DFT (PBEsol) gives a (100)-oriented surface of orthorhombic Si5CGe4 [Imm2] (3.7 Å thick film) an average nearest-neighbor distance of 2.144 Å, a distance between the top and bottom atomic planes of the slab of 2.751 Å and a minimum nearest-neighbour distance of 1.802 Å.

DFT (PBEsol) predicts that the (110) surface of zinc-blende GaP [F-43m] (15.4 Å film) has an average nearest-neighbor distance of 2.339 Å, a distance between the top and bottom atomic planes of the slab of 13.88 Å and a minimum nearest-neighbour distance of 2.317 Å.

DFT (PBEsol) predicts that a (11-20)-oriented surface of hexagonal ordered Ta0.5Nb0.5C [P-6m2] (3.7 Å thick film) has an average nearest-neighbor distance of 2.053 Å, a distance between the top and bottom atomic planes of the slab of 2.893 Å and a minimum nearest-neighbour distance of 1.997 Å.

r2SCAN meta-GGA gives the (110) surface of ZrGeTe4 [Cmc21] (7.7 Å film) an average nearest-neighbor distance of 2.715 Å, a distance between the top and bottom atomic planes of the slab of 7.483 Å and a minimum nearest-neighbour distance of 2.546 Å.

r2SCAN meta-GGA predicts that a (010)-oriented surface of monoclinic La3LuO6 [Cm] (3.8 Å thick film) has an average nearest-neighbor distance of 2.205 Å, a distance between the top and bottom atomic planes of the slab of 3.295 Å and a minimum nearest-neighbour distance of 2.062 Å.

DFT (PBEsol) predicts that a (001)-oriented surface of rutile iridium oxide (6.3 Å thick film) has an average nearest-neighbor distance of 1.909 Å, a distance between the top and bottom atomic planes of the slab of 4.825 Å and a minimum nearest-neighbour distance of 1.884 Å.

r2SCAN meta-GGA gives the (010) surface of Pt3NiSi4 [P21/m] (3.5 Å film) an average nearest-neighbor distance of 2.289 Å, a distance between the top and bottom atomic planes of the slab of 2.713 Å and a minimum nearest-neighbour distance of 2.262 Å.

DFT (PBEsol) gives the (010) surface of In2Al3PAs4 [Imm2] (4.1 Å film) an average nearest-neighbor distance of 2.423 Å, a distance between the top and bottom atomic planes of the slab of 3.302 Å and a minimum nearest-neighbour distance of 2.358 Å.

DFT (PBEsol) gives the (110) surface of MgCdTe2 [I-42d] (11.4 Å film) an average nearest-neighbor distance of 2.760 Å, a distance between the top and bottom atomic planes of the slab of 9.585 Å and a minimum nearest-neighbour distance of 2.730 Å.

DFT (PBEsol) gives a (001)-oriented surface of cubic cadmium selenide [Fm-3m] (17.0 Å thick film) an average nearest-neighbor distance of 2.763 Å, a distance between the top and bottom atomic planes of the slab of 14.25 Å and a minimum nearest-neighbour distance of 2.715 Å.

DFT (PBEsol) gives a (11-20)-oriented surface of rhombohedral PbCdSSe [R3m] (8.0 Å thick film) an average nearest-neighbor distance of 2.614 Å, a distance between the top and bottom atomic planes of the slab of 7.827 Å and a minimum nearest-neighbour distance of 2.504 Å.

rev-vdW-DF2 gives a two-dimensional crystal of rhombohedral SnSb2Se2Te2 [R3m] (2 ML) an average nearest-neighbor distance of 2.945 Å, a z_max − z_min of the atomic positions of 24.79 Å and a mean interlayer distance of 13.79 Å.

r2SCAN+D3(BJ) predicts that a sheet of HfTaS2Te2 [P2/m] (1 layer) has an average nearest-neighbor distance of 2.596 Å, a z_max − z_min of the atomic positions of 3.792 Å, an a-axis lattice constant of 3.619 Å and a b lattice parameter of 6.311 Å.

DFT (PBEsol) predicts that a (11-20)-oriented surface of rhombohedral ordered TlCl0.5Br0.5 [R-3m] (4.5 Å thick film) has an average nearest-neighbor distance of 2.936 Å, a distance between the top and bottom atomic planes of the slab of 2.309 Å and a minimum nearest-neighbour distance of 2.901 Å.

DFT (PBEsol) gives the (11-20) surface of InAl2P2As [P3m1] (6.0 Å film) an average nearest-neighbor distance of 2.400 Å, a distance between the top and bottom atomic planes of the slab of 4.897 Å and a minimum nearest-neighbour distance of 2.323 Å.

DFT (PBEsol) gives a (11-20)-oriented surface of rhombohedral LiScTe2 [R3m] (6.9 Å thick film) an average nearest-neighbor distance of 2.677 Å, a distance between the top and bottom atomic planes of the slab of 5.045 Å and a minimum nearest-neighbour distance of 2.617 Å.